{"compound": "m-HfO₂", "system": "Al_Hf defect, charge +1, spin 1, about C1 symmetry, nucleus: O with 3 Hf at 2.05 to 2.15 Å, 4.65 Å from the atom with the most spin", "method": "PBEsol on HSE06 geometries", "remark": "a lower, rearranged state exists; the sign means little, as η is near 1", "quadrupole coupling eQVzz/h of ¹⁷O [MHz]": -1.11}
{"compound": "alpha-quartz O₂Si", "space_group": "P3₂21, trigonal", "system": "C_Si–P_Si, charge 0, spin 1/2, about C1 symmetry, nucleus: O with 1 C at 1.35 Å and 1 Si at 1.62 Å, 1.35 Å from the atom with the most spin", "method": "r2SCAN on HSE06 geometries", "remark": "this charge is never the stable one", "quadrupole coupling eQVzz/h of ¹⁷O [MHz]": -9.30, "net spin on the atom (in its Voronoi cell) [electrons]": 0.085}
{"compound": "β-Ga2O3", "space_group": "C2/m", "system": "Si on Ga's site next to a vacancy of Ga, charge -1, spin 1/2, on the Ga site with 4 O at a mean 1.84 Å and the Ga site with 4 O at a mean 1.84 Å, about Cs symmetry, nucleus: O with 3 Ga at 1.84 to 1.95 Å, 2.47 Å from the atom with the most spin", "method": "r2SCAN on HSE06 geometries", "remark": "this charge is never the stable one", "quadrupole coupling eQVzz/h of ¹⁷O [MHz]": 5.61, "net spin on the atom (in its Voronoi cell) [electrons]": 0.051}
{"compound": "InGaZnO4", "space_group": "P2/m", "system": "W on In's site next to a vacancy of Ga, Ga and Zn ordered in rows, charge +2, spin 1, on the In site with 6 O at a mean 2.19 Å, about C1 symmetry, nucleus: O with 2 Ga at 1.89 to 2.17 Å and 2 Zn at 1.98 to 1.99 Å, 4.27 Å from the atom with the most spin", "method": "r2SCAN on HSE06 geometries", "remark": "the sign means little, as η is near 1", "quadrupole coupling eQVzz/h of ¹⁷O [MHz]": 2.93}
{"compound": "OZn", "system": "Mg_Zn–V_Zn, charge +1, spin 3/2, about Cs symmetry, nucleus: O with 3 Zn at 2.00 to 2.01 Å, with the most spin, mean of 2 alike", "method": "r2SCAN on HSE06 geometries", "quadrupole coupling eQVzz/h of ¹⁷O [MHz]": -6.93, "net spin on the atom (in its Voronoi cell) [electrons]": 0.580}
{"compound": "sapphire (Al₂O₃)", "system": "F_O–V_O, charge 0, spin 1/2, about C1 symmetry, nucleus: O with 4 Al at 1.85 to 2.01 Å, 3.06 Å from the atom with the most spin", "method": "r2SCAN on HSE06 geometries", "quadrupole coupling eQVzz/h of ¹⁷O [MHz]": 2.42, "net spin on the atom (in its Voronoi cell) [electrons]": 0.043}
{"compound": "bixbyite In₂O₃", "space_group": "Ia3̄, cubic", "system": "Ni_In defect, charge 0, spin 1/2, on the In site with 6 O at a mean 2.18 Å, about Ci symmetry, nucleus: O with 1 Ni at 1.96 Å and 3 In at 2.20 to 2.27 Å, 1.96 Å from the atom with the most spin, mean of 2 alike", "method": "r2SCAN on HSE06 geometries", "quadrupole coupling eQVzz/h of ¹⁷O [MHz]": -4.58, "net spin on the atom (in its Voronoi cell) [electrons]": -0.032}
{"compound": "rutile O₂Sn", "space_group": "P4₂/mnm, tetragonal", "system": "V_Sn defect, charge -1, spin 1/2, about C1 symmetry, nucleus: O with 3 Sn at 2.05 to 2.09 Å, 2.57 Å from the atom with the most spin", "method": "r2SCAN on HSE06 geometries", "remark": "the state is in doubt", "quadrupole coupling eQVzz/h of ¹⁷O [MHz]": 6.26, "net spin on the atom (in its Voronoi cell) [electrons]": 0.040}
{"compound": "3C-CSi", "space_group": "F4̄3m, cubic", "system": "O_C–V_Si, 3C polytype, charge +1, spin 3/2, about C3v symmetry, nucleus: O with 3 Si at 1.84 to 1.85 Å, part of the defect, 3.5 Å from the atom with the most spin", "method": "r2SCAN on HSE06 geometries", "remark": "a state with opposed spins is lower; not HSE06's ground state", "quadrupole coupling eQVzz/h of ¹⁷O [MHz]": 6.36, "net spin on the atom (in its Voronoi cell) [electrons]": 0.024}